Simulation summary

| crystal | symmetry | theory | result | experimental value |
|---|---|---|---|---|
| Ag3ReCl7 | Cm | r2SCAN+rVV10 | calculated direct gap E_g^dir 1.71 eV; calculated E_gap with SO coupling 1.42 eV | - |
| BaPtV2O8 | C2/m, No. 12 | HSE | calculated direct gap E_g^dir 3.47 eV; calculated E_gap with SO coupling 3.27 eV; calculated min. direct gap (incl. SOC) 3.42 eV | - |
| barium metastannate | R-3, No. 148 | HSE | calculated direct gap E_g^dir 4.81 eV; calculated E_gap with SO coupling 4.41 eV; calculated min. direct gap (incl. SOC) 4.80 eV | BaSnO3 (Pm-3m): smallest direct gap 3.5 eV (single crystal, onset of direct absorption, approximate, ellipsometry), band gap 3.0 eV |
| Ba5Bi3O | I4/mcm | r2SCAN+rVV10 | calculated direct gap E_g^dir 0.36 eV; calculated E_gap with SO coupling 0.14 eV | - |